Simulation summary

According to rev-vdW-DF2, the band of the O-H stretch of weakly hydrogen-bonded OH bonded to Hf (one mode per cell) at the reacting site after the step O-Hf(C5H5)(NMe2)(OH)* + H2O → O-Hf(C5H5)(OH)2* + HNMe2 (earlier: HfCp(NMe2)3 binds at O-H and loses NMe2 as HNMe2, then H2O replaces the grafted group's NMe2 with OH, releasing HNMe2) on α-cristobalite SiO2(101) slab bearing 4.9 single silanols (≡Si-OH) per square nanometer of surface (computational cell 1.6 nm² in area) (remark: the product may have lower forms) has a mean bond length ⟨r⟩ of the stretching bonds of 0.979 Å. At the r²SCAN+rVV10 level, the band of the N-C stretch of CH3 bonded to N (one mode per cell) at the reacting site after the step NMe2* → NMe* + CH3* (earlier: NMe2 is adsorbed alone) on clean Mo(110) surface (computational cell 1.1 nm² in area) (remark: the product may have lower forms) shows a mean bond length ⟨r⟩ of the stretching bonds of 1.463 Å and a Cartesian harmonic force constant k coupling the two atoms along their bond of 18.7 eV/Å².